When zirconium titanium hydride (ZrTiH4) (space group #12) is calculated with MS2, the density of states within about 0.4 eV of the Fermi level is 0.302 states/eV per atom. When a neutral Pt vacancy defect in MnPt2Ni9 intermetallic (space group #10) (24-atom supercell) is calculated with DFT (PBE), the density of states within about 0.4 eV of the Fermi level is 1.335 states/eV per atom, the spin polarisation near the Fermi level is -41.01 %, the net spin moment of the cell is 19.14 μB and the largest spin moment on one atom is 3.298 μB. When zirconium chloride (ZrCl3) (space group #193) is calculated with DFT (PBE) (remark: doubtful), the density of states within about 0.4 eV of the Fermi level is 0.318 states/eV per atom. When vanadium manganese aluminum carbide (VMnAlC) (space group #187) is calculated with rSCAN, the density of states within about 0.4 eV of the Fermi level is 0.468 states/eV per atom, the spin polarisation near the Fermi level is -10.23 % and the largest spin moment on one atom is 2.520 μB. We ran DFT (PBE) on a neutral Ge vacancy defect (site 2 of 3) in Si2CGe (space group #156) (36-atom supercell) and found that its density of states within about 0.4 eV of the Fermi level is 0.159 states/eV per atom. When Ti substituting for Zr (site 1 of 2) in HfZr2S2Se2Te2 (space group C2) (1 in 6) is calculated with r2SCAN+D3(BJ), the density of states within about 0.4 eV of the Fermi level is 0.116 states/eV per atom. When a neutral Fe vacancy defect in niobium iron boride (NbFeB) (space group #157) (27-atom supercell) is calculated with DFT (PBE), the density of states within about 0.4 eV of the Fermi level is 0.534 states/eV per atom, the spin polarisation near the Fermi level is 2.37 % and the largest spin moment on one atom is 1.267 μB. When hafnium titanium nitride (HfTiN2) (space group #12) is calculated with AM05, the density of states within about 0.4 eV of the Fermi level is 0.378 states/eV per atom.